| Formula | Case | Theory | Remark | Result |
|---|---|---|---|---|
| polar orthorhombic (Pca21) ZrO2 with Al on 6.25% of the cation sites and H on 3.12% of the anion sites | stress-free, one SQS (Zr30Al2O62H2), homogeneous switching, polar layers become spacers and spacers become polar | LDA | not checked against measurements | barrier height for polarization switching 39.7 meV per formula unit; relative energy of the reversed state (initial state = 0, dopants not redistributed) 31.5 meV per formula unit; half of the polarisation reversal 2P_s along the c-axis 49.6 μC cm⁻² |
| glassy Ga2O3 | Ga atom (bonded to 4 O; 3.95 Å from the defect) at interstitial H (charge -1; as H on metal; nearest metals Ga at 1.6 Å, Ga at 2.3 Å, Ga at 3.0 Å, Ga at 3.1 Å and Ga at 3.2 Å) | HSE06 on r2SCAN geometries | such values missed their lab check; a learned potential made the glass; usually not the lowest form at this charge | C_Q (e²qQ/h) of ⁷¹Ga -20.7 MHz |
| bare anatase TiO2(101) | recoil ejection of O from the surface, kick 25° from the outward normal at a random open azimuth to the O atom, which has 2 O-Ti bonds to the surface and is outermost, 1.16 nm² cell at 0 K, one trajectory after a recoil of 9.531 eV | r2SCAN molecular dynamics | - | restoring force F acting on the recoiling O atom at 6.16 fs 6.08 eV/Å; restoring force F acting on the recoiling O atom at 12.83 fs 2.99 eV/Å; restoring force F acting on the recoiling O atom at 23.12 fs 1.97 eV/Å; restoring force F acting on the recoiling O atom at 34.39 fs 1.21 eV/Å; restoring force F acting on the recoiling O atom at 51.13 fs 0.38 eV/Å |
| a shorted capacitor of polar (Pca21) Hf0.5Zr0.5O2 (001) between RuAl(110) electrodes | 8 cation planes thick, ordered alloy, CsCl-type RuAl strained to fit the film, abrupt single-domain model, polarization counted from cubic fluorite, with 1/2 H added for each outermost cation at its top interface, polarized toward the top interface, at the interface that the polarization points toward | r2SCAN+rVV10 | not checked against measurements | Hf(film)–Al(electrode) contacts per unit interface area 6.3 per nm²; d_min(Hf_film–Al_electrode) 2.94 Å; mean contact distance between the film's hafnium and the electrode's aluminum atoms 3.12 Å |
| (100)-oriented Si0.5Ge0.5 with a bare surface (tilted dimers, p(2×2) superstructure) | In atom (in CH3In; bonded to C, and to Si and Ge of the surface) of reacted InMe3 (split into CH3In (on Ge and Si), CH3 (on Ge) and CH3 (on Si)), adsorbed at a surface density of 0.82 × 10¹⁴ per cm² | PBEsol ΔSCF on r2SCAN+rVV10 geometries | not checked against measurements; one random arrangement of the alloy; other products may be lower | BE(In 3d5/2) − BE(In 3d5/2, In bonded to 3 C in gaseous InMe3) -1.30 eV |
| amorphous InZnO_x (In/Zn = 1/1) | O atom (bonded to 1 In and 2 Zn; 2.76 Å from the defect) at interstitial H (charge -1; as H on metal; nearest metals In at 1.8 Å, In at 2.7 Å, Zn at 2.9 Å, In at 2.9 Å and Zn at 3.5 Å) | HSE06 on r2SCAN geometries | such values missed their lab check; a learned potential made the glass; the structure isn't a minimum in HSE06; usually not the lowest form at this charge | C_Q (e²qQ/h) of ¹⁷O 4.05 MHz |
| interstitial O near the interface of amorphous HfO2 on amorphous Al2O3 | 0.9 Å into the amorphous Al2O3 from interface 2, bonded to 2 O at charge +2, bonded to 2 Al + 2 Hf at charge -2 | HSE06 | one site in one model; a metastable level; the glass itself may hold the carrier; the defect moves or rebonds away from this site; not converged with the cell's size; its depth differs with its charge; this method missed its lab check; includes rebonding | vertical charge transition level above the VBM of amorphous HfO2 (charge +1 → 0) 2.87 eV; reorganization energy in the final charge state, q = +1 → 0 2.42 eV; offset ΔQ of the potential energy minima in the configuration coordinate diagram, +1/0 29.9 amu^½ Å |
| clean GaSb(110) | neutral Te atom on Sb's site, 1.58 nm² cell | r2SCAN+rVV10 | this method missed its lab check; may include the trapping of the dopant's carrier | total-energy difference E_surface layer − E_6th layer -0.83 eV; subsurface segregation energy from layer 6 to layer 2, negative if favored -0.36 eV; segregation energy from the sixth atomic layer to the third atomic layer, negative if favourable -0.23 eV; fourth-layer segregation energy, referenced to the sixth layer, negative if favourable -0.19 eV |
| amorphous GaZnO_x (Ga/Zn = 2/1) | O atom (bonded to 2 Ga and 1 Zn; to 2 Ga without the defect; 3.81 Å from the defect) at an O vacancy holding two H (charge 0; as two H on metals; the missing O was bonded to 2 Ga and 1 Zn; nearest metals Ga at 1.7 Å, Zn at 1.8 Å, Ga at 2.1 Å, Ga at 3.0 Å and Ga at 3.3 Å) | r2SCAN | such values missed their lab check; a learned potential made the glass | C_Q (e²qQ/h) of ¹⁷O -5.25 MHz; electric-field-gradient (EFG) asymmetry η 0.87 |
| a-In–Ga–Zn–O with cation ratio In:Ga:Zn = 3:1:1 | O atom (bonded to 2 In and 1 Ga; 3.46 Å from the defect) at interstitial H (charge -1; as a hydroxyl; nearest metals Ga at 2.4 Å, Ga at 2.4 Å, In at 3.0 Å, In at 3.0 Å and Zn at 3.3 Å) | LAK on r2SCAN geometries | such values missed their lab check; a learned potential made the glass; metals trap two of the electrons, and in HSE06 such forms are almost never as stable as charge +1; includes a lasting rearrangement of the glass | C_Q (e²qQ/h) of ¹⁷O 2.48 MHz |
| single Ti dopant replacing a host atom 0.7 Å under the Mo(111) surface | - | r2SCAN+rVV10 on rescaled rev-vdW-DF2 geometries | the same calculation in rev-vdW-DF2 missed its lab check on pure metals | substitution energy of Ti for Mo relative to bulk Ti and bulk Mo -0.42 eV; energy change on moving the impurity to this site from an equivalent site 5.2 Å below the surface 0.15 eV |
| bixbyite diindium trioxide | indium-site vacancy paired with a gallium-for-indium substitution, first In site 6-coordinate by O, mean 2.19 Å, second In site 6-coordinate by O, mean 2.19 Å, spin-only moments 1 μB (charge 0) and 0 μB (charge -1) | HSE06 | a lower electronic state was found; such barriers missed their lab check, and real ones can be far lower | classical e⁻ capture barrier (CCD curve crossing, q_initial = 0) 0.20 eV; Marcus barrier height for electron trapping at the defect with charge 0 0.19 eV |